Cr$_2$B$_3$ [Cmcm, No. 63] by GGA-PBEsol -> bulk modulus 316 GPa
MoPd3Pt3 [P63/m] by r2SCAN meta-GGA -> bulk modulus 240 GPa